Calculated properties

formula; case; theory; remark; result
clean Y2O3(111) surface of the bixbyite phase; ligand transfer O* + CF4 → O-CF3* + F*, which hands F to a top Y atom (originally bonded to 5 O), 1.94 nm² cell; HSE06-D3(BJ)//r2SCAN+rVV10; not checked against measurements; pre-reaction adsorption energy, negative for a bound state -0.31 eV
H-terminated Ge(100)-(2×1) (one H per dimer atom); "C atom (in C4H10AlO; bonded to 3 H and Al) of the adsorbed product of the step Ge-H* + AlMe2(OiPr) → Ge-AlMe(OiPr)* + CH4, coverage 0.78 per nm²"; r2SCAN ΔSCF on r2SCAN+rVV10 geometries; "its lab check passed, but had no case like this; the product may have lower forms"; EB(C 1s) (adsorbate-free surface E_vac = 0, calibrated to one experimental line) 288.36 eV
bare α-Al2O3(0001); band of the Al-O stretch of O bonded to two Al and Hf (one mode per cell) at the reacting site after the step HfCl4 → HfCl3* + Cl*, 1.4 nm² cell; rev-vdW-DF2; "not checked against measurements; other bonds also changed, which the equation doesn't show; the product may have lower forms; less sure, as it couples to atoms that were held"; surface-normal component of the infrared intensity per cell 57 km/mol
amorphous Ga-Zn oxide (Ga:Zn = 2:1); "O atom (bonded to 2 Ga and 1 Zn; 2.97 Å from the defect) at interstitial H (charge -1; as a hydroxyl; nearest metals Zn at 2.2 Å, Zn at 2.5 Å, Ga at 2.5 Å, Ga at 2.7 Å and Ga at 2.7 Å)"; r²SCAN; "not checked against measurements; a learned potential made the glass; the structure isn't a minimum in HSE06; metals trap two of the electrons; includes a lasting rearrangement of the glass; without the cell's charged background, about 0.2 eV higher per unit of positive charge; with the core hole its sign may differ"; "initial-state contribution to the O 1s binding energy shift from the average over O atoms in the defect-free film -0.07 eV; defect-induced initial-state shift in the O 1s binding energy of the same atom -0.18 eV"